DFT results

decomposition of surface-bound CO₂ to surface-bound CO and O on Ir(211) already carrying 5.5 O adatoms per nm², supercell area of 1.09 nm² | r2SCAN+rVV10//rev-vdW-DF2 (remark: the same calculation in rev-vdW-DF2 missed its lab check on clean surfaces' barriers; it binds differently on the clean surface) | change in transition-state energy from the clean surface, with both energies relative to the gas 0.75 eV
dissociation of adsorbed CH₃CH(CH₃)OH into adsorbed CH₃C(CH₃)OH and H on the Ru(0001) surface precovered with 1.9 MeCp ligands per nm², supercell area of 1.59 nm² | optB88-vdW//rev-vdW-DF2 (remark: the same calculation in rev-vdW-DF2 missed its lab check on clean surfaces' barriers; the clean surface's cell may differ in width) | change in transition-state energy from the clean surface, with both energies relative to the gas 0.17 eV
the reaction Mo(C6H6)2* → Mo(cyclo[CCHCHCHCHCH])(C6H6)* + H* on Mo(321) precovered with 10.8 O per nm², 1.67 nm² cell | r2SCAN+rVV10//rev-vdW-DF2 (remark: the same calculation in rev-vdW-DF2 missed its lab check on clean surfaces' barriers; the clean surface was searched harder than the layer; it binds differently on the clean surface) | change in transition-state energy from the clean surface, with both energies relative to the gas 4.61 eV